First-principles data

Compound  System  Functional  Remark  Isotropic on-site force constant of W [eV/Å²]
3C-CSi  substitutional W on the Si site (W_Si), neutral, 2 unpaired electrons  hybrid DFT (HSE06)  from a small supercell, whose images affect the defect strongly  23.1